Calculated properties

C<sub>6</sub>H<sub>16</sub>GaNO [P2<sub>1</sub>, #4] by r²SCAN+rVV10 shifted to the HSE06 gap -> refractive index along the b axis at 589 nm 1.57, refractive index (589 nm, 5° from c) 1.58, refractive index at 589 nm nearly parallel to a* 1.61
Cs<sub>2</sub>Sr<sub>2</sub>BiP [P4mm, #99] by r²SCAN shifted to the HSE06 gap + spin-orbit coupling -> real part of the refractive index at 589 nm with the electric field perpendicular to c 3.06, RI at 589 nm (along c) 3.38
yttrium borate [P-1, #2] by r²SCAN shifted to the HSE06 gap -> refractive index at 589 nm for light polarized at 61° to a 1.75, refractive index (589 nm, 33° from c) 1.83, refractive index at 589 nm for light polarized at 31° to a 1.85
Ca<sub>7</sub>H<sub>12</sub>Br<sub>2</sub> [P-6, #174] by r²SCAN shifted to the HSE06 gap -> real part of the refractive index at 589 nm with the electric field perpendicular to c 2.04, RI at 589 nm (along c) 2.01